Rb2TlI3 (rubidium thallium iodide) in Immm by GGA-PBEsol → Debye temperature from elastic constants 103.9 K
ordered Ta0.5Nb0.5Ru in P4/mmm by GGA-PBEsol → Debye temperature from elastic constants 353.2 K
Ba2Bi2O2S3 in C2/m by GGA-PBEsol → Debye temperature from elastic constants 229.6 K
AsGa3PSb in C222 by PET-OMat-S (machine-learned potential) → Debye temperature from elastic constants 311.8 K
AsGaInS3Sc in Cm by PET-MAD-S 1.6 (machine-learned potential) → Debye temperature from elastic constants 212.6 K
intermetallic Pt4AgTi5 in Pmmm by EAM (force field) → Debye temperature from elastic constants 225.5 K
ordered Ge0.5Si1.5C3 in Cm by GFN1-xTB (tight binding) (remark: doubtful: it relaxed to a cell whose proportions differ from the given one's by over 8%) → Debye temperature from elastic constants 754.6 K
Ca2MgTe3 (calcium magnesium telluride) in P-3m1 by vdW-DF3-opt2 → Debye temperature from elastic constants 256.7 K